Calculated properties

Within rev-vdW-DF2, solid Al2(tBu)4(C2H5N2)(NH2) (C2H5N2 has SMILES C=N[N-]C) (molecular crystal, space group P21/c, 4 formula units per primitive cell) is found to have a mean Al-N bond length of 1.962 Å, a mean Al-C bond length of 2.018 Å, a shortest intermolecular C-H contact of 2.75 Å, a shortest intermolecular H-H contact of 2.19 Å and a shortest intermolecular C-C contact of 3.56 Å.